[SevenNet-0 (machine-learned potential)] UTlF6 [R-3]: shear modulus (Hill average) = 5.19 GPa, Young's modulus (Hill average) = 13.83 GPa, elastic constant C11 = 28.85 GPa, elastic constant C12 = 15.55 GPa, elastic constant C13 = 5.75 GPa, elastic constant C33 = 18.83 GPa
[PET-OMat-S (machine-learned potential)] Pt2Ag3Fe4 [Imm2]: shear modulus (Hill average) = 40.45 GPa, Young's modulus (Hill average) = 108.0 GPa, Poisson's ratio (Hill average) = 0.335, longitudinal speed of sound in a polycrystal = 3.733 km/s, transverse speed of sound in a polycrystal = 1.860 km/s, elastic Debye temperature = 253.2 K
[DFT (PBEsol)] Pb5Al6 [R-3c]: shear modulus (Hill average) = 17.75 GPa, Young's modulus (Hill average) = 46.87 GPa, elastic constant C11 = 63.90 GPa, elastic constant C12 = 28.78 GPa, elastic constant C13 = 30.63 GPa, elastic constant C33 = 87.76 GPa
[PET-OMat-S (machine-learned potential)] PbSn3Au2 [Pn-3m]: shear modulus (Hill average) = 2.10 GPa, Young's modulus (Hill average) = 6.23 GPa, elastic constant C11 = 65.31 GPa, elastic constant C12 = 49.80 GPa, elastic constant C44 = 0.50 GPa, Poisson's ratio (Hill average) = 0.481
[Stillinger-Weber (force field)] Zn7CdS7Se [P3m1]: shear modulus (Hill average) = 27.54 GPa, Young's modulus (Hill average) = 74.21 GPa, elastic constant C11 = 119.8 GPa, elastic constant C12 = 61.18 GPa, elastic constant C13 = 60.50 GPa, elastic constant C33 = 125.4 GPa
[MACE-MPA-0 (machine-learned potential)] AuFe4Nb5 [P4/mmm]: shear modulus (Hill average) = 34.24 GPa, Young's modulus (Hill average) = 96.44 GPa, elastic constant C11 = 203.0 GPa, elastic constant C12 = 154.3 GPa, elastic constant C13 = 152.5 GPa, elastic constant C33 = 264.7 GPa
[PET-OMat-S (machine-learned potential)] CoMo3V4 [P4/mmm]: shear modulus (Hill average) = 58.16 GPa, Young's modulus (Hill average) = 159.7 GPa, elastic constant C11 = 325.7 GPa, elastic constant C12 = 154.2 GPa, elastic constant C13 = 143.6 GPa, elastic constant C33 = 345.6 GPa
[PET-MAD-S 1.6+D3(BJ) (machine-learned potential)] SnZnCl6 [P3]: shear modulus (Hill average) = 10.65 GPa, Young's modulus (Hill average) = 28.11 GPa, highest zone-centre vibration of the computed cell = 370.1 cm⁻¹, energy relative to the R-3 order = 12.33 meV/atom, Poisson's ratio (Hill average) = 0.320, longitudinal speed of sound in a polycrystal = 3.380 km/s